| Formula | Space group | Case | Functional | Remark | Substitutional energy [eV] |
|---|---|---|---|---|---|
| monoclinic ordered Si2.5Ge0.5N4 | Pm, no. 6 | In dopant on a Si site (In_Si) (site 1 of 5), 1 in 10 | PBE | - | 5.92 |
| tetragonal ordered Ge0.5Si0.5O2 | P-421m, no. 113 | Sn dopant on a Ge site (Sn_Ge), 1 in 4 | revTPSS | doubtful: it includes the strain energy of another functional's geometry | 0.46 |